1. S in place of one Ti atom 2.2 Å below the Ti(0001) surface: rev-vdW-DF2 (remark: this method missed its lab check on pure metals; magnetic, but relaxed without spin; a whole plane shifted sideways, so it may depend on the slab's size) formation energy of substitutional S on the Ti site relative to H$_2$S(g) − H$_2$(g) and Ti(s) -1.89 eV, segregation energy E$_{seg}$ with respect to the same type of site at a depth of 4.5 Å (negative if this site is favoured) -0.30 eV
2. Sc_Al defect in the topmost plane of the Al-terminated (110) surface of Al$_3$Ta: rev-vdW-DF2 (remark: this method missed its lab check on pure metals) E$_{sub}$ (Sc replacing Al, solid Sc and Al as references) 0.40 eV, segregation energy E$_{seg}$ with respect to the same type of site at a depth of 5.3 Å (negative if this site is favoured) -0.58 eV
3. Al(111) slab with a single Zr-for-Al substitution at 2.4 Å depth: BEEF-vdW on rescaled rev-vdW-DF2 geometries (remark: the same calculation in rev-vdW-DF2 missed its lab check on pure metals) E$_{sub}$ (Zr replacing Al, solid Zr and Al as references) -1.08 eV, segregation energy E$_{seg}$ with respect to the same type of site at a depth of 4.7 Å (negative if this site is favoured) 0.24 eV
4. Sb atom occupying an W site in amorphous Ta$_{40}$W$_{35}$Si$_{25}$, mean across local environments, one per site: r2SCAN (remark: not checked against measurements; a learned potential made the glass; only 2 sites gave a value) substitutional formation energy referenced to bulk Sb and bulk W 1.55 eV